Computed values

An O atom (bonded to 3 In and 1 Ga; 2.95 Å from the defect) at an O vacancy (charge 0; the missing O was bonded to 1 In, 1 Ga and 1 Zn; nearest metals Zn at 1.3 Å, Ga at 2.0 Å, In at 2.4 Å, Ga at 3.2 Å and Ga at 3.5 Å) in amorphous InGaZnO4 generated with a cooling rate of 270 K/ps was studied in HSE06 on r²SCAN geometries (remark: such values missed their lab check; a learned potential made the glass), where its ¹⁷O C_Q equals -2.16 MHz. Within PBE0-D3(BJ)//ωB97X-D3(BJ), the gas-phase dissociation GeH3(NHMe) → GeH3 + NHMe (remark: not checked against measurements) is found to have a ΔE_diss(0 K) of 3.13 eV. Within RPA+rSE@PBEsol//r²SCAN+rVV10, pyridine adsorbed on bare anatase TiO2(101) (coverage 0.86 per nm², intact) (remark: this method missed its lab check) is found to have an adsorption energy (negative if bound) of -1.49 eV. La-doped wurtzite Al0.67Sc0.33N with La on 8.33% of cation sites (stress-free, one quasi-random Al28Sc16La4N48 cell) was studied in r²SCAN+rVV10, where its cell volume divided by the number of cation sites equals 24.47 Å³, its lattice constant ratio (c/a) equals 1.531 and its mean u parameter equals 0.3964. Within r2SCAN meta-GGA, vacancy-mediated Ru diffusion in Nb [Im-3m] (on Nb's site, paired with a vacancy of Nb) (remark: this method missed its lab check on differences between solutes) is found to have a diffusion activation energy at the equilibrium vacancy concentration of 4.34 eV and an E_a for diffusion at constant c_v of 1.55 eV. fluorinated wurtzite-phase ZnO(10-10) in a rearranged configuration with surface fluorine, at an adsorbed HF loading of 4.5/nm² (1.34 nm² cell) was studied in r²SCAN+rVV10 (remark: a rebuilt layer, which a real surface needn't reach; from a provisional projection), where its avg. ICOHP of intact Zn–F/Zn–O back bonds, before modification, surface Zn binding 1 added F equals -1.68 eV and its avg. ICOHP of intact Zn–F/Zn–O back bonds, after modification, surface Zn with 1 added F equals -1.46 eV. Within transition-state theory on optB88-vdW//r²SCAN+rVV10, the reaction PhCOOH → C7H5O2* + H* (by O-H scission; PhCOOH = benzoic acid) on bare Mo(110) (1.12 nm² cell, gas at 10 Pa) (remark: r2SCAN+rVV10 missed its lab check on sticking probabilities) is found to have an Arrhenius E_a of the reaction from the adsorbed state at 250 °C of 0.48 eV, a log k (base 10, k in s⁻¹) for the surface reaction from the adsorbed state at 250 °C of 8.3, a log10 k_r (reverse reaction, k_r in s⁻¹) at 250 °C of -1.1 and a decadic logarithm of the reaction probability per incident molecule at 250 °C of 0.0. S substituting for Al at the coincidence interface of NiAl(110) with bcc Ta(110) (most stable site, one solute atom per 0.70 nm², matched at 2:3 surface cells, rotated by 0°, Ta strained by 0.1% and 0.1%) was studied in r2SCAN meta-GGA (remark: an idealized interface, with no sites tried inside the Ta), where its nearest Ni neighbor distance of the S solute equals 2.08 Å, its nearest Ta neighbor distance of the S solute equals 2.36 Å, its nearest Al neighbor distance of the S solute equals 2.59 Å, its net Bader charge of the S solute equals -1.34 e and its V_Vor(S solute) equals 13.3 Å³. Within r²SCAN+rVV10, the reaction Ru(tmm)(CO)3 → Ru(tmm)(CO)2* + CO* (Ru(tmm)(CO)3 = tricarbonyl(trimethylenemethane)ruthenium) at a full inhibitor layer of thiophene (bound by thiophene → C4H4S*; 2.5 per nm²), less one molecule per cell, on clean (0001) surface of ruthenium (1.57 nm² cell) (remark: not checked against measurements; from a constrained structure, not a true saddle; the inhibitors move aside, over an unknown barrier; the top may be a constrained point on the way into the layer) is found to have an apparent barrier (transition state vs. separated reactants) of -0.36 eV and a ΔE‡ shift of the TS level by the inhibitor (inhibited − uninhibited, best site on each) of 3.58 eV. the gas-phase electron-impact dissociative ionization SiBr3I + e⁻ → I⁺ + SiBr3 + 2e⁻ was studied in B2GP-PLYP-D3(BJ)//ωB97X-D3(BJ) (remark: not checked against measurements), where its thermochemical threshold E_th(0 K) equals 13.21 eV. Within r2SCAN meta-GGA, a Zn atom (neighbours O at 1.85, 1.94, 1.99 and 2.28 Å; nearest metal Zn at 2.78 Å; 2.86 Å from the defect) at an O vacancy (charge +2; the missing O was bonded to 1 In, 1 Ga and 2 Zn; nearest metals Zn at 2.6 Å, Zn at 2.9 Å, Ga at 3.1 Å, In at 3.1 Å and In at 3.4 Å) in non-crystalline In–Ga–Zn oxide with [In]:[Ga]:[Zn] = 3:1:2 (remark: not checked against measurements; a learned potential made the glass; includes a lasting rearrangement of the glass; without the cell's charged background, about 0.2 eV higher per unit of positive charge; with the core hole its sign may differ) is found to have an initial-state chemical shift of the Zn 1s binding energy from its mean in the defect-free film of 0.48 eV and an initial-state Zn 1s core-level shift (CLS) from the same atom's binding energy in the pristine structure of 0.54 eV. gaseous WF2(OH) (name: difluoro(hydroxo)tungsten) was studied in ωB97M-V//ωB97X-D3(BJ) (remark: not checked against measurements; a ground state's spin is unsure), where its IP_vert equals 8.52 eV, its vertical EA equals 1.02 eV and its electron affinity (adiabatic) equals 1.09 eV. A knocked-on oxygen atom in O2 Si1 (α-quartz structure, bonded to 2 Si, 180-atom cell at 0 K, kicked along [0.1 0.09 -0.19 1], 54° from pointing at a bonded neighbour, on a line that passes 1.3 Å from the Si atom 1.0 Å ahead) was studied in r²SCAN molecular dynamics, where its peak kinetic energy of any non-PKA atom (11.9 eV recoil) equals 0.8 eV, its peak kinetic energy of any non-PKA atom (14.3 eV recoil) equals 2.1 eV, its peak kinetic energy of any non-PKA atom (15.7 eV recoil) equals 0.9 eV and its peak kinetic energy of any non-PKA atom (17.2 eV recoil) equals 1.9 eV. Within RPBE//rev-vdW-DF2, SiO on the Mo/Si-terminated (110) surface of tetragonal MoSi2 (remark: the same calculation in rev-vdW-DF2 missed its lab check on binding energies) is found to have a harmonic Gibbs free energy of adsorption at 10 Pa and 200 °C of -0.46 eV, a harmonic Gibbs free energy of adsorption at 10 Pa and 300 °C of -0.21 eV and a harmonic Gibbs free energy of adsorption at 10 Pa and 400 °C of 0.05 eV. Interstitial Ni in diamond cubic Si [Fd-3m] (with the pure elements as reservoirs) was studied in HSE06 hybrid DFT (remark: a lower state may be missing; a hybrid suits this metal reservoir poorly; not checked against measurements), where its E_form (E_F at midgap) equals 0.63 eV, its lowest-formation-energy charge state at midgap equals 0.00 e and its defect formation energy at the valence band maximum (q = 0) equals 0.63 eV. Within PBEsol ΔSCF on r²SCAN+rVV10 geometries, a surface Al atom (bonded to 5 O; 0.7 Å below the adsorbate-free surface's top heavy atom) beside reacted AlMe3 (split into CH3Al (on O) and 2 × CH3 (on Al)) on clean α-Al2O3(0001) surface (coverage 0.73 per nm²) (remark: its lab check passed, but had no case like this; its calibration, in a metal, may not carry over; other products may be lower) is found to have an Al 2p3/2 core-electron binding energy (CEBE) from the adsorbate-free substrate's vacuum level on a scale anchored to one measured line of 78.50 eV. Within r²SCAN+rVV10, the band of the bend of OH bonded to two Hf (mixed with the skeletal bend at OH bonded to two Hf; symmetric Hf-O stretch of OH bonded to two Hf; the 5th highest in wavenumber of 5 such; 2 modes per cell) at the reacting site before the step O-H* + O-HfCl3* → (O)2HfCl2* + HCl (earlier: HfCl4 binds at O-H and loses Cl as HCl) on hydroxylated monoclinic HfO2(-111), with 2.3 terminal OH and 2.3 bridging OH per nm² (1.3 nm² cell) (remark: such values missed their lab check in r2SCAN+rVV10; less sure, as it couples to atoms that were held) is found to have an intensity-weighted mean harmonic frequency of 490 cm^-1 and a ν̃_harm with H replaced by ²H of 442 cm^-1. Within LAK on r²SCAN geometries, an O atom (bonded to 3 In and 1 Ga at 1.91 to 2.22 Å) in amorphous In-Ga-Zn oxide (In:Ga:Zn = 2:1:1) (defect-free, quenched sample 4) (remark: such values missed their lab check; a learned potential made the glass) is found to have a ¹⁷O C_Q of 3.47 MHz. Within vdW-DF2, SiH3 adsorbed on Ir(111)-(2×2)-O with 0.25 ML O in fcc hollows (coverage 0.98 per nm², intact) (remark: at best metastable, as a reacted form is lower in r2SCAN+rVV10) is found to have a closest bonding distance of adsorbate Si to surface Ir of 2.46 Å. The reaction NH2(surface) + HBr(g) → Br(surface) + NH3(g) on NH2/NH-terminated a-Si3N4 after NH2 → Br exchange at 2.6 sites/nm² (rearranged structure) (1.16 nm² cell) was studied in r²SCAN+rVV10 (remark: not checked against measurements; its edge-sharing tetrahedra may be unusually reactive; one patch of a glass that a learned potential made), where its integral reaction energy at this coverage, averaged from zero coverage equals -0.36 eV and its mean reaction energy between 1.7 nm⁻² and this coverage equals -0.18 eV. Within r²SCAN+rVV10//rev-vdW-DF2, HCOO* → CO2* + H* on W(110) (remark: not checked against measurements) is found to have a surface reaction energy ΔE, each adsorbate in its own cell of -0.25 eV. polar orthorhombic ZrO2 with Ce substituting for 6.25% of the cations ((001) film at -2% biaxial strain, one quasi-random Zr30Ce2O64 cell, uniform polarization reversal with oxygen crossing the cation planes, through Pbcm) was studied in GGA-PBEsol (remark: the same calculation in r2SCAN+rVV10 missed its lab check; real films switch at far lower fields), where its E_c,int from the path's maximum slope, forward direction equals 16.2 MV/cm and its intrinsic coercive field for backward switching, from the steepest slope of the energy path equals 16.2 MV/cm. The removal of one surface atom as SiH4(g) on initially bare CoSi2(111), ending in a Si-Co-Si trilayer, after adsorbing 16.4 H per nm² (1.10 nm² cell) was studied in r²SCAN+rVV10 (remark: not checked against measurements; an upper bound), where its removal energy at the easiest site found, with any ligands taken from the surface equals 2.30 eV. gaseous CI was studied in PBE0-D3(BJ), where its dipole moment of the molecule, μ equals 1.75 D, its orbital energy of the HOMO equals -6.43 eV, its calculated HOMO–LUMO gap equals 2.78 eV, its vibrational zero-point energy equals 3.9 kJ mol⁻¹, its absolute entropy at 298 K (standard state) equals 239 J/(mol K) and its strongest infrared absorption peak, harmonic wavenumber equals 652 cm^-1.